Calculated properties

a mean-field microkinetic model on rev-vdW-DF2 (worse than guessing on published processes) gives the Ti(C<sub>6</sub>H<sub>6</sub>)<sub>2</sub>/purge/SiH<sub>4</sub>/purge sequence for thermal TiSi<sub>2</sub> ALD on C54-TiSi<sub>2</sub>(111) with Si termination (doses: 10 Pa for 2 s then 100 Pa for 10 s, with 5 s purges) (remark: this model missed its lab check; the model has no sink for the precursor's carbon, so any that stays limits growth; saturation is unsure, as dense layers rebuild the surface; no growth of TiSi2, with solid SiC favoured; that may be false, as this functional puts deposition too far uphill; the lack of growth may be false, as a ligand can't leave in the model) a net Si GPC at 100 °C of 0.00 atoms/nm² and a net Ti GPC at 100 °C of 0.00 atoms/nm². a mean-field microkinetic model on optB88-vdW//rev-vdW-DF2 (worse than guessing on published processes) predicts that the thermal ALD process for WSi<sub>2</sub> with WF<sub>6</sub> as the first precursor and Si<sub>2</sub>H<sub>6</sub> as the second reactant on Si-terminated tetragonal WSi<sub>2</sub>(112) (doses: 10 Pa for 2 s then 100 Pa for 10 s, with 5 s purges) (remark: this model missed its lab check; some by-products' volatility is assumed; saturation is unsure, as dense layers rebuild the surface; self-limited growth; the amount may depend on the film's assumed reach) has a net Si GPC at 400 °C of 26 atoms/nm² and a net W GPC at 400 °C of 13 atoms/nm². a mean-field microkinetic model on RPBE//rev-vdW-DF2 (worse than guessing on published processes) gives thermal ALD of TaSi2 on Si-terminated TaSi2(10-12) from TaCl5, then SiHCl3, then H2 (doses: 10 Pa for 2 s then 100 Pa for 10 s then 100 Pa for 10 s, with 5 s purges) (remark: this model missed its lab check; some by-products' volatility is assumed; saturation is unsure, as dense layers rebuild the surface; no growth of TaSi2; that may be false, as this functional puts deposition too far uphill; not yet steady) a net Si GPC at 400 °C of -0.023 atoms/nm² and a net Ta GPC at 400 °C of 0.0076 atoms/nm².